Calculated properties

freestanding MgO thin film with (210) surfaces and 16 cation layers derived from the Fm-3m rocksalt structure, 2×1 lateral supercell (A = 39 Å²), top and bottom surfaces each carrying 2 H2O | one-shot HSE06 on r²SCAN+rVV10 orbitals and geometries (remark: not checked against measurements) | energy relative to the bulk rock salt (Fm-3m) phase and free H2O at 0 K: 41.3 meV per cation
the gas-phase reaction Hf(CH3)2Cp2 + Si(O)(OSiH3)2 → Hf(OSi(OSiH3)2(cyclo[CHCHCHCHCH]))(CH3)2Cp, second reactant: a molecular model of a silanone, which is an Si=O; surface modeled: silica | ωB97M-V//ωB97X-D3(BJ) (remark: not checked against measurements) | ΔH‡(298 K) relative to separated reactants on the singlet surface: -18.8 kJ/mol
gaseous HfCl3(OH), name: trichloro(hydroxo)hafnium | ωB97M-V//ωB97X-D3(BJ) | positive-ion energy change on relaxing from the neutral's geometry: -0.62 eV
bare W(110), reaction Hf(NMe2)4 → C8H23HfN4* + H* (by C-H scission; Hf(NMe2)4 = tetrakis(dimethylamido)hafnium) at a full inhibitor layer of CF3COOH (bound by CF3COOH → C2OF3* + O* + ½ H2; 3.4 per nm²), less one molecule per cell,, 1.48 nm² cell, gas at 10 Pa | transition-state theory on r²SCAN+rVV10 (remark: not checked against measurements; a product has no bond to the surface, and might desorb; assumes that the H is carried off; the adsorbed precursor is ionized, so this holds only at about one per cell; with estimated vibrations) | log₁₀ of the net reaction rate per surface site (s⁻¹) at 150 °C, side reactions ignored: 4.1 | log₁₀ of the net reaction rate per surface site (s⁻¹) at 250 °C, side reactions ignored: 4.1 | log₁₀ of the net reaction rate per surface site (s⁻¹) at 350 °C, side reactions ignored: 4.0
[MoO2(H2PO4)2(H2O)2] dissolved in water, distorted octahedral, singlet, ligand bound by 2 phosphoryl O, protonated at phosphoryl O ×4; ligand, in any protonation state: phosphate | B3LYP-D4/C-PCM with no outer waters | shortest bond length from Mo to the ligand's phosphoryl O: 1.963 Å | longest bond length from Mo to the ligand's phosphoryl O: 1.974 Å | Mo–O_oxo distance: 1.691 Å | shortest Mo–O(aqua) bond length: 2.304 Å | longest Mo–water bond distance: 2.433 Å
an adlayer of PF3 on Al-terminated NiAl(100), 1.0 nm² cell | harmonic free energies on r²SCAN+rVV10//rev-vdW-DF2 (remark: not checked against measurements; rough, and ignores reactions; a lower bound, as no denser layer was counted) | equilibrium adsorbate coverage at 200 °C, p(PF3) = 10 Pa: 3.0 per nm² | equilibrium adsorbate coverage at 300 °C, p(PF3) = 10 Pa: 3.0 per nm² | equilibrium adsorbate coverage at 400 °C, p(PF3) = 10 Pa: 3.0 per nm²
amorphous Ta2O5 surface with an OH density of 4.7 nm⁻², reaction O-H* + Ru(EtCp)(dmpd) → O-Ru(EtCp)* + Hdmpd (Ru(EtCp)(dmpd) = (2,4-dimethylpentadienyl)(ethylcyclopentadienyl)ruthenium), 1.27 nm² supercell | r²SCAN+rVV10 (remark: not checked against measurements; one patch of a glass that a learned potential made; the slab has a lower form) | reaction energy to the adsorbed products, relative to the separated reactants: -1.00 eV | ΔE_rxn (separated reactants → separated products): 1.00 eV | energy of the separated products relative to the separated reactants, with surface annealing: 0.16 eV | reaction energy for desorption of the gaseous product: 2.00 eV
wurtzite AlN with Gd on 16.7% of the cation sites, (0001) film at -3% biaxial strain, one quasi-random Al40Gd8N48 cell | r²SCAN (remark: the same calculation in r2SCAN+rVV10 missed its lab check) | electromechanical coupling coefficient k_t²: 2.6 %
gas-phase reaction GeCl3(hfac) → GeCl3 + hfac, hfac: hexafluoroacetylacetonato | ωB97M(2)//PBE0-D3(BJ) (remark: not checked against measurements) | DH_298 (bond dissociation enthalpy): 300.1 kJ/mol
layered hexagonal GaN co-doped with 16.7 cat% Mg and 16.7 cat% Zr, held flat, zero external stress, random alloy modelled by one Ga32Mg8Zr8N48 SQS | r²SCAN+rVV10 | Ga effective coordination number: 3.8 | average length of bonds to Ga: 1.982 Å | Mg effective coordination number: 4.4 | average length of bonds to Mg: 2.111 Å | Zr effective coordination number: 4.5 | average length of bonds to Zr: 2.106 Å
alpha-quartz silica, vanadium incorporated on the Si sublattice, total magnetic moment 0 μB for q = +1 and 1 μB for q = 0 | HSE06 (remark: such energies were too low in their lab check) | photon energy of vertical emission on electron capture at charge +1, if radiative: 3.67 eV | vertical photoionization energy for electron emission from charge state 0: 6.16 eV | photon energy of vertical emission on hole capture at charge 0, if radiative: 1.66 eV | vertical photoionisation energy for hole release from charge state +1: 4.15 eV
low-density non-crystalline InGaZnO4 (mass density 5.53 g/cm³), O atom (bonded to 1 In, 1 Ga and 2 Zn; 3.32 Å from the defect) at interstitial H (charge +1; as a hydroxyl; nearest metals Ga at 2.4 Å, Ga at 2.5 Å, In at 2.7 Å, Ga at 2.8 Å and In at 3.5 Å) | HSE06 on r²SCAN geometries (remark: such values missed their lab check; a learned potential made the glass) | ¹⁷O quadrupole coupling C_Q (eQV_zz/h): -3.32 MHz
the first intermediate in the aqueous cleavage of the Si-O bond of SiH2(OSiH3)-OSiH3 (a cluster model of hydrogen silsesquioxane) by water, 3 further explicit waters, in pure water, associative path; at this point: adduct | B3LYP-D4/C-PCM | interatomic distance r(Si-O) for the bond to the departing group: 1.706 Å
clean Si0.75Ge0.25(001)-2×1, band of the symmetric stretch of H bonded to two Si (one mode per cell) at the reacting site after the step Si2H6(g) → Si2H5* + H* (at the two atoms of one dimer (bare Si and bare Si)), cell area 2.4 nm² | PBEsol (remark: not checked against measurements; the product may have lower forms) | infrared band strength per cell for out-of-plane polarisation: 13 km/mol
gas-phase dissociation ZnCl2(OMe2)⁻ (in loosely held pieces) → ZnCl(OMe2)⁻ (as loosely held pieces) + Cl | ωB97M-V//ωB97X-D3(BJ) (remark: not checked against measurements) | dissociation energy (T = 0 K): 3.36 eV
gaseous GaF2(OCH3) | ωB97M-V//r²SCAN+rVV10 (remark: only r2SCAN+rVV10 has a lab check's verdict) | dimerisation energy per dimer formed, with bound dimers negative: -2.49 eV
HfZrO4 (HZO) (Pc), C-N pair (CO–NO), polar orthorhombic phase, Hf and Zr in alternate (001) planes, charge +3, on the O site with 2 Hf at 2.04 to 2.13 Å and 1 Zr at 2.17 Å and the O site with 2 Hf at 2.13 to 2.25 Å and 2 Zr at 2.13 to 2.26 Å, atom: Hf with 5 O at 2.05 to 2.14 Å, 1 N at 2.22 Å and 1 C at 2.32 Å, 2.2 Å from the defect | PBEsol ΔSCF on r²SCAN geometries (remark: such values missed their lab check, which had only other elements; the frozen core may make Hf's shifts 10 to 20% too large) | Hf 4f core-level shift (CLS) referenced to the ideal bulk crystal: 0.07 eV
pair of neutral Ca and Sc atoms in vacuum, lowest-energy state found, ratio of the interatomic potential to the unscreened nuclear repulsion | scalar-relativistic r²SCAN (remark: not checked against measurements) | ratio of the interatomic potential to the unscreened nuclear Coulomb repulsion at 0.5 Å: 0.0739 | ratio of the interatomic potential to the unscreened nuclear Coulomb repulsion at 0.6 Å: 0.0532 | ratio of the interatomic potential to the unscreened nuclear Coulomb repulsion at 0.7 Å: 0.0379 | ratio of the interatomic potential to the unscreened nuclear Coulomb repulsion at 0.8 Å: 0.0262 | ratio of the interatomic potential to the unscreened nuclear Coulomb repulsion at 0.9 Å: 0.0186 | ratio of the interatomic potential to the unscreened nuclear Coulomb repulsion at 1 Å: 0.0140
clean (-111) surface of monoclinic ZrO2, ordered monolayer of the carboxylic acid C11H5F17O2 (R-COOH → RCOO* + H*, R = 1H,1H,2H,2H-perfluorodecyl, H* on a surface anion) | BEEF-vdW on rev-vdW-DF2 geometries (remark: not checked against measurements; a small difference, which magnifies errors) | ΔE_rxn per additional molecule for a coverage change from 2.25 to 3.38 nm⁻² (exothermic if negative): -2.4 eV
the Si adatom on Hf-terminated CuAl2-type Hf2Si(110), top atoms shifted to the lowest form found in the cut's own cell | PBEsol (remark: not checked against measurements; this form of the face wouldn't be stable in equilibrium) | 300 °C effective formation energy referred to the bulk crystal at stoichiometry: 0.29 eV
H-free a-SiO_xC_y with 9 at.% C (cell composition Si42C10O64), one Kr atom, most stable site in a single supercell, center 3.57 Å from the nearest unperturbed host atom, shortest guest–host distance d(Kr–O) = 3.57 Å | PBE0-D3(BJ) on r²SCAN+rVV10 geometries (remark: not checked against measurements; the glass is a bond-switching model) | E(host + dissolved gas) − E(host) − E(free gas): -0.33 eV
gas-phase dissociation Zr(MeCp)Me(OMe) → Zr(MeCp)(OMe) + CH3 | B2GP-PLYP-D3(BJ)//ωB97X-D3(BJ) (remark: not checked against measurements) | BDE at 0 K: 2.99 eV
bare amorphous HfO2, butanethiol adsorbed, 1.19 nm² cell, gas at 10 Pa | transition-state theory on r²SCAN+rVV10 (remark: one patch of a glass that a learned potential made) | log₁₀ of the equilibrium fractional surface coverage of the undissociated molecule at 250 °C, reactions excluded: 0.0
an isolated pair of neutral C and N atoms, lowest electronic state found, relative to the separate atoms | scalar-relativistic Hartree-Fock (remark: not checked against measurements) | interaction energy at a separation of 0.6 Å: 70.89 eV | interaction energy at a separation of 0.7 Å: 33.25 eV | interaction energy at a separation of 0.8 Å: 12.88 eV | interaction energy at a separation of 0.9 Å: 2.516 eV | interaction energy at a separation of 1 Å: -2.201 eV